r2SCAN with semicore states predicts that an O atom (bonded to 1 In, 1 Ga and 2 Zn at 1.93 to 2.24 Å) in amorphous InGaZnO4 of low density (5.53 g/cm³) (defect-free, quenched sample 3) (remark: such values missed their lab check; a learned potential made the glass) has a C_Q(¹⁷O) of -2.75 MHz.